DFT results

With r2SCAN meta-GGA, we obtain for gold at the nickel position in Cr$_3$Ni (Pm$\bar{3}$n) (on 1 of 8 sublattice sites) a lattice constant a of 4.491 Å, a mean distance from the doped site to its 12 nearest neighbours of 2.610 Å and a change in volume per atom of 2.185 %.